C11H8Cl3HgN3O (P-1) by r2SCAN+rVV10 -> electron occupation of the 2p subshell per nitrogen atom 3.4, VBM-referenced center of mass of the occupied N 2p partial DOS -5.24 eV, electron occupation of the 1s subshell per hydrogen atom 0.6, VBM-referenced center of mass of the occupied H 1s partial DOS -6.27 eV, electron occupation of the 3p subshell per chlorine atom 5.4, VBM-referenced center of mass of the occupied Cl 3p partial DOS -2.92 eV
YAlSn (Cmcm) by r²SCAN -> electron occupation of the 4d subshell per yttrium atom 2.2, occupied Y 4d band center relative to the Fermi level -2.19 eV, electron occupation of the 3p subshell per aluminum atom 2.1, occupied Al 3p band center relative to the Fermi level -3.55 eV, electron occupation of the 5s subshell per tin atom 1.3, occupied Sn 5s band center relative to the Fermi level -7.75 eV